Within DFT-r2SCAN, ZrNi2Si2 on F-terminated diamond(001) is found to have an interfacial energy γ of -1.99 J m-2. Within DFT-r2SCAN, InGaP2(110) contacted by Ho is found to have an interfacial energy γ of -4.12 J m-2.